Simulation summary

r²SCAN+SOC predicts that Ca$_3$MgSn$_2$ in #72 has a r²SCAN energy gap with spin-orbit interaction of 0.41 eV.
r²SCAN+SOC predicts that CsK$_3$Zn$_2$H$_8$ in #164 has a r²SCAN energy gap with spin-orbit interaction of 3.16 eV.
r²SCAN+SOC gives CaIn2F8 in C2/m a r²SCAN energy gap with spin-orbit interaction of 4.99 eV.
r²SCAN+SOC gives LiTl$_2$TaS$_4$ in #5 a r²SCAN energy gap with spin-orbit interaction of 1.97 eV.
r²SCAN+SOC predicts that Sr$_2$BeHfS$_5$ in #36 has a r²SCAN energy gap with spin-orbit interaction of 1.35 eV.
r²SCAN+SOC gives Li$_4$BeCl$_6$ in #9 a r²SCAN energy gap with spin-orbit interaction of 6.64 eV.
r²SCAN+SOC gives Cu$_2$CdSnTe$_3$Se in #8 a r²SCAN energy gap with spin-orbit interaction of 0.00 eV.
r²SCAN+SOC gives BaSr$_2$In$_2$O$_6$ in #107 a r²SCAN energy gap with spin-orbit interaction of 1.41 eV.